Task: estimate the r2SCAN result for In7AgBa2 (space group P-4m2).
Answer: lattice parameter a 4.935 Å and c 12.04 Å

Task: estimate the HSE06 result for a manganese dopant on a silver site (Mn(Ag)) in AgK2As (space group Cmcm) (with 12.5% manganese).
Answer: computed HOMO-LUMO gap 0.706 eV, total spin moment per cell 4 μB and largest atomic spin magnetic moment 4.019 μB

Task: estimate the r2SCAN+D3(BJ)-ATM result for a (110)-oriented surface of disodium peroxide (NaO) (space group Cmce) (6.4-Å-thick slab).
Answer: surface energy 0.76 J/m2

Q: What does HSE06 give for the (10-10) surface of Zr6Ga2Al (space group P-62m) (13.0 Å film) (remark: doubtful: it includes the strain energy of another functional's geometry)?
A: The surface energy is 1.97 J/m2.

Q: What does PBEsol give for Au2CuLa (space group Cmcm)?
A: The v_L (polycrystal) is 3.183 km/s, the transverse elastic wave velocity in the polycrystal is 1.406 km/s and the Debye temperature Θ_D from the average sound velocity is 172.1 K.

Q: What does r2SCAN give for a (100)-oriented surface of Pt2ThB2C (space group I4/mmm) (3.8-Å-thick slab)?
A: The surface energy is 1.90 J/m2.

Task: estimate the PBEsol result for a neutral C interstitial in Ca4Au5Si3 (space group Cm) (36-atom cell, from the pure elements).
Answer: E_form 1.80 eV

Q: What does r2SCAN give for the (10-10) surface of HfPtAl (space group P-62m) (12.3 Å film)?
A: The surface energy is 2.24 J/m2.

Q: What does LDA give for Mo2WVSe5Te3 (space group Pm) (remark: doubtful: it includes the strain energy of another functional's geometry)?
A: The mixing energy relative to Mo3VSe5Te3 and W3VSe5Te3 in the Pm structure is -2.756 meV atom⁻¹.

Task: estimate the PBEsol result for a platinum dopant on a silicon site (Pt(Si)) in silicon(IV) oxide (SiO2) (space group P6_322) (1/12 substitution).
Answer: computed largest energy gap near the Fermi level 3.220 eV and computed HOMO-LUMO gap 0.900 eV
As measured, undoped SiO2 (quartz, P3121) has a band gap of 9.0 eV (approximate).

Q: What does r2SCAN give for a (001)-oriented surface of Rb2Te5 (space group C2/m) (5.1-Å-thick slab)?
A: The E_vac − E_CBM is 2.53 eV.

Q: What does HSE06 give for a neutral gallium-on-titanium antisite (Ga(Ti)) in GaPt2Ti (space group Pmmn) (32-atom supercell, referenced to the pure elements) (remark: doubtful: it includes the strain energy of another functional's geometry)?
A: The E_form is 1.58 eV.

Task: estimate the MGGAC result for the (001) surface of IrBi2 (space group C2/m) (5.8 Å film) (remark: doubtful: the cells may differ in a second way, such as a distortion that only some of them made, so their differences needn't come from the stated change).
Answer: near-Fermi-level density of states (DOS, window half-width ≈ 0.2 eV) 0.638 states/eV per atom

Q: What does PET-OMat-S (machine-learned potential) give for NiPt4Co4 (space group I4/mmm)?
A: The E_f is -0.07 eV per atom.

Q: What does r2SCAN give for an iodine dopant on a tellurium site (I(Te)) (site 2 of 3) in 1T'-tantalum(IV) telluride (space group C2/m) (1/18 substitution) (remark: doubtful: the cells may differ in a second way, such as a distortion that only some of them made, so their differences needn't come from the stated change)?
A: The near-Fermi-level density of states (DOS, window half-width ≈ 0.4 eV) is 0.355 states/eV per atom.

Task: estimate the r2SCAN result for Al8Co4RhIr3 (space group P4/mmm) (remark: doubtful).
Answer: theoretical density 9.386 g/cm3, average nearest-neighbor distance 2.514 Å, lattice parameter a 5.851 Å, c 5.846 Å, avg. distance from Rh to its 8 NNs 2.550 Å and avg. distance from Ir to its 8 NNs 2.546 Å